Task: estimate the r2SCAN meta-GGA result for In1 Pd2 Ti2 [P4/mbm].
Answer: average net Bader charge per Ti atom 1.45 e, average net Bader charge per Pd atom -1.39 e and average net Bader charge per In atom -0.13 e

Q: What does r2SCAN+rVV10 give for Br2 Cd1 S3 Sb2 [C2/m]?
A: The average net Bader charge per Cd atom is 1.05 e, the average net Bader charge per Sb atom is 1.28 e, the average net Bader charge per S atom is -0.82 e and the average net Bader charge per Br atom is -0.58 e.

Q: What does r2SCAN meta-GGA give for SrAuIn4 [Cmcm]?
A: The average net Bader charge per Sr atom is 1.36 e, the average net Bader charge per Au atom is -1.23 e and the average net Bader charge per In atom is -0.03 e.

Task: estimate the r2SCAN meta-GGA result for Ca3In2 [C2/c].
Answer: average net Bader charge per Ca atom 1.29 e and average net Bader charge per In atom -1.93 e

Q: What does r2SCAN meta-GGA give for As1 Ti2 [Pnma]?
A: The average net Bader charge per Ti atom is 0.97 e and the average net Bader charge per As atom is -1.94 e.

Q: What does r2SCAN meta-GGA give for Au1 V5 [Cmmm]?
A: The average net Bader charge per V atom is 0.34 e and the average net Bader charge per Au atom is -1.69 e.

Q: What does r2SCAN meta-GGA give for HfPd6Zn5 [Cmmm]?
A: The average net Bader charge per Hf atom is 1.79 e, the average net Bader charge per Pd atom is -0.61 e and the average net Bader charge per Zn atom is 0.38 e.

Task: estimate the r2SCAN meta-GGA result for bcc Nd [Im-3m].
Answer: average net Bader charge per Nd atom 0.00 e

Task: estimate the r2SCAN+U result for YbMnF7 [P21].
Answer: average net Bader charge per Yb atom 2.41 e, average net Bader charge per Mn atom 2.31 e and average net Bader charge per F atom -0.67 e

Task: estimate the r2SCAN meta-GGA result for Ga1 Ir1 Mn2 [P4/mmm].
Answer: average net Bader charge per Mn atom 0.61 e, average net Bader charge per Ir atom -1.41 e and average net Bader charge per Ga atom 0.20 e

Q: What does r2SCAN meta-GGA give for F7 Ge1 K3 [P4/mbm]?
A: The average net Bader charge per K atom is 0.91 e, the average net Bader charge per Ge atom is 2.79 e and the average net Bader charge per F atom is -0.79 e.

Q: What does r2SCAN+rVV10 give for Cu2 K2 Pa1 Te4 [C2/m]?
A: The average net Bader charge per K atom is 0.80 e, the average net Bader charge per Cu atom is 0.20 e, the average net Bader charge per Pa atom is 1.87 e and the average net Bader charge per Te atom is -0.97 e.

Q: What does r2SCAN+rVV10 give for S6 Sb2 Tl2 U1 [P$\bar{1}$]?
A: The average net Bader charge per Tl atom is 0.64 e, the average net Bader charge per U atom is 2.12 e, the average net Bader charge per Sb atom is 1.26 e and the average net Bader charge per S atom is -0.98 e.

Q: What does r2SCAN+U give for Ba1 Co1 O6 Sr1 W1 [R3m]?
A: The average net Bader charge per Ba atom is 1.60 e, the average net Bader charge per Sr atom is 1.66 e, the average net Bader charge per Co atom is 1.45 e, the average net Bader charge per W atom is 3.15 e and the average net Bader charge per O atom is -1.31 e.

Task: estimate the r2SCAN+rVV10 result for Be1 F4 Na1 Tl1 [P2$_1$/m].
Answer: average net Bader charge per Na atom 0.90 e, average net Bader charge per Tl atom 0.89 e, average net Bader charge per Be atom 1.77 e and average net Bader charge per F atom -0.89 e

Task: estimate the r2SCAN meta-GGA result for Ba3 In2 O4 S2 [I4/mmm].
Answer: average net Bader charge per Ba atom 1.51 e, average net Bader charge per In atom 1.69 e, average net Bader charge per O atom -1.36 e and average net Bader charge per S atom -1.25 e